- ScSbO4 in Cmmm: DFT-PBEsol electron band mass 0.33 mₑ
- hexagonal ZnSnS$_2$ in P6$_3$mc, hexagonal: DFT-r2SCAN electron band mass 0.36 mₑ
- triclinic GaAlCdSe$_3$Te in P1, triclinic: BEEF-vdW electron band mass 0.17 mₑ
- rhombohedral ScFeF$_6$ in R-3, rhombohedral: DFT-PBEsol (remark: doubtful) electron band mass 3.72 mₑ
- rhombohedral Al$_2$PAs in R3m, rhombohedral: TM electron band mass 0.32 mₑ
- CsRb3Na2P2 in P3m1: DFT-PBEsol electron band mass 0.13 mₑ
- triclinic Ca$_2$Si$_3$GeO$_{10}$ in P-1, triclinic: DFT-PBEsol electron band mass 0.48 mₑ
- Ag2Ga2S3Te in C2: AM05 electron band mass 0.11 mₑ
- CsLiSnBr6 in P312: DFT-r2SCAN electron band mass 0.98 mₑ
- LiAg2AlF6 in Fm-3m: DFT-PBEsol electron band mass 0.45 mₑ
- monoclinic CdPbCaO$_2$ICl in Cm, monoclinic: DFT-PBEsol electron band mass 0.77 mₑ
- Ca2Hf3O8 in C2/m: r²SCAN+D3(BJ) electron band mass 0.97 mₑ
- monoclinic GaLaSe$_2$ in P2$_1$/m, monoclinic: DFT-PBEsol electron band mass 0.41 mₑ
- trigonal IrKSe$_2$ in P-3m1, trigonal: DFT-PBEsol electron band mass 0.35 mₑ
- tetragonal CdCaK$_2$Sb$_2$ in P-4m2, tetragonal: DFT-r2SCAN electron band mass 0.14 mₑ
- tetragonal Sr$_2$KAsO in P4/mmm, tetragonal: DFT-PBEsol electron band mass 0.14 mₑ